{"formula": "VFe2Ni", "sg": "P4/mmm", "case": "neutral Va_Ni, vs. pure elements, 32 atoms/cell", "xc": "GGA-PBEsol", "remark": "doubtful", "energy of formation [eV]": 2.5}